substitutional Ni on the Ru site at the Σ5(210)[001] symmetric tilt grain boundary of CsCl-type RuAl, areal solute density 0.84 atoms/nm²
functional: r2SCAN
remark: not checked against measurements; the solute's site lies off the boundary plane
segregation energy relative to the equivalent site in bulk RuAl (negative if bound), most stable site: 0.12 eV